DFT results

When a Pb-for-Sb substitution in SbTeSe (space group C2/m, monoclinic) (1 in 12) is calculated with HSE06, the substitution energy is 0.23 eV.

When an As-for-P substitution (6-fold site) in In2PSb (space group P-1, triclinic) (1 in 9) is calculated with r²SCAN, the substitution energy is -0.18 eV.

We ran PBEsol on a Hg-for-Zn substitution in Sr5Mg4Zn (space group P4/mmm, tetragonal) (1 in 4) and found that its substitution energy is -0.92 eV.

We ran PBEsol on an In-for-Bi substitution in Sc4BiTe3 (space group I4/mmm, tetragonal) (1 in 4) and found that its substitution energy is 0.66 eV.

We ran PET-MAD-S 1.6 (machine-learned potential) on Bi substituting for Cu in Sr2CuO3 (space group Immm) (1 in 5) and found that its substitution energy is 1.33 eV.

When Al substituting for Zn in Sc4Ru2ZnGa (space group R-3m) (1 in 4) is calculated with r²SCAN, the substitution energy is -0.18 eV.

When an Ir-for-Pt substitution (next to 3 Hf, 1 In and 8 Pt) in HfPt4In (space group P21/m, monoclinic) (1 in 16) is calculated with optPBE-vdW (remark: doubtful: it includes the strain energy of another functional's geometry), the substitution energy is 0.70 eV.

We ran mBEEF on a Bi-for-Hg substitution in Ag2HgSnSe2Te2 (space group Fmm2, orthorhombic) (1 in 4) (remark: doubtful: it includes the strain energy of another functional's geometry) and found that its substitution energy is 0.61 eV.

When Zn substituting for Cu (site 3 of 6) in AgCu2 (space group Cm) (1 in 24) is calculated with LDA (remark: doubtful: it includes the strain energy of another functional's geometry), the substitution energy is -0.47 eV.

When a Co-for-Ti substitution in TiS (space group P63/mmc, hexagonal) (1 in 18) is calculated with PBEsol, the substitution energy is 2.89 eV.

When Pb substituting for Cu in CaLaCuSe2Te (space group Cmcm) (1 in 6) is calculated with PBEsol, the substitution energy is 2.24 eV.

We ran LDA on a Ta-for-Zr substitution in ZrNbO4F (space group P2221, orthorhombic) (1 in 4) (remark: doubtful: it includes the strain energy of another functional's geometry) and found that its substitution energy is 3.26 eV.

We ran PBEsol on a Bi-for-Fe substitution in L12 FePd3 (1 in 8) (remark: doubtful) and found that its substitution energy is -0.36 eV.

We ran r²SCAN on a Si-for-C substitution (next to 3 Nb and 3 V) in TaNb4VC3 (space group P3m1, trigonal) (1 in 12) and found that its substitution energy is 2.85 eV.

We ran LDA on a Se-for-Te substitution (site 5 of 5) in Bi2Sb2STe5 (space group Cm, monoclinic) (1 in 15) (remark: doubtful: it includes the strain energy of another functional's geometry) and found that its substitution energy is -0.11 eV.

When Ir substituting for W in 2H-WSe2 (space group P63/mmc) (1 in 8) is calculated with r2SCAN+rVV10, the substitution energy is 3.02 eV.